Simulation summary

formula & case & theory & result \\
\hline
gaseous BMe3(SMe2)⁺ & doublet, cation of: (dimethyl sulfide)trimethylboron & ωB97X-D3(BJ) & shortest distance from the central boron atom to a ligand carbon atom 1.571 angstrom; longest B(center)–C(ligand) distance 2.091 angstrom; B–S distance 1.947 angstrom; minimum C-B-C angle 100 °; largest C–B–C bond angle 125 °; smallest C–B–S bond angle 97 ° \\
gaseous BMe3(NHMe2)⁺ & doublet, cation of: (dimethylamine)trimethylboron & ωB97X-D3(BJ) & shortest distance from the central boron atom to a ligand carbon atom 1.572 angstrom; longest B(center)–C(ligand) distance 2.128 angstrom; B–N distance 1.598 angstrom; minimum C-B-C angle 97 °; largest C–B–C bond angle 124 °; smallest C–B–N bond angle 101 ° \\